Simulation summary

[PBEsol+DMFT] MnFeHfSi2 [No. 119]: maximum long-time d-shell magnetic moment in the paramagnetic phase = 2.470 Bohr magnetons, instantaneous d-shell moment (maximum over sites) = 2.876 Bohr magnetons
[DFT-PBEsol] Ba3ZrRu2O9 [No. 194], point defect Sn(Ru), 1 in 4: energy of substitution = -1.10 eV
[SevenNet-0 (machine-learned potential)] Zr2CoGe2 [No. 12]: volume per atom = 17.1 A^3/atom
[DFT (LDA)] YZrAs [No. 129]: DOS near EF (about ±0.4 eV) = 0.822 states/eV per atom
[HISS+SOC] Cs2CuAuBr6 [No. 139], (100) facet, 7.5 Å film: calculated bandgap = 2.34 eV
[DFT (r2SCAN)] Y2CuGa [No. 225]: lattice parameter a = 7.058 Å, density = 5.876 g/cm^3, average nearest-neighbor distance ⟨dNN⟩ = 3.056 Å, minimum nearest-neighbour distance = 3.056 Å
[PET-MAD-S 1.6+D3(BJ) (machine-learned potential)] MgHg4Se5 [No. 119], (100) facet, 8.7 Å film: γ_surf = 0.37 J m⁻²
[DFT (r2SCAN)] antiperovskite Sc3InN [Pm-3m], Lu substituting for In, 14.3% Lu: lattice parameter a = 4.495 Å, ⟨dNN⟩ (dopant site, 12-fold coordination) = 3.197 Å, relative change in mean atomic volume = 2.148 %
[vdW-DF3-opt1] Al5NAs3Sb [No. 1], point defect Bi(Sb), 1 in 4 (remark: doubtful: it includes the strain energy of another functional's geometry): energy of substitution = 0.64 eV
[BLYP] Sc2Ru12P7 [P-6], Cl substituting for P (7-fold site), 1 in 14 (remark: doubtful: it includes the strain energy of another functional's geometry): energy of substitution = 3.33 eV
[MS-B86bl] Ag3BiTe4 [Pmn21] (remark: doubtful: it includes the strain energy of another functional's geometry): formation energy per atom = -0.02 eV atom⁻¹
[AM05] MnAu8Cu2 [No. 12], (110) facet, 7.7 Å film: E_vac − EF = 4.55 eV
[DFT (r2SCAN)] Sc3Si5 [P1], neutral Si vacancy (6-fold site), 32-atom cell: largest displacement magnitude among host-lattice atoms = 0.184 Å
[DFT-PBEsol] Ca3Ag2Ga [P4/mmm], La substituting for Ca (next to 8 Ag), 16.7% La: DOS near EF (about ±0.4 eV) = 0.645 states/eV per atom
[HSE12] K2AgBi [Cmcm]: calculated largest energy gap near the Fermi level = 1.560 eV, calculated HOMO-LUMO energy gap ΔEHL = 1.560 eV
[OFR2] Pt12Ni3Cu [No. 123], point defect Ag(Pt) (site 3 of 5), 4.17% Ag (remark: doubtful): total spin magnetic moment of the cell = 5.73 Bohr magnetons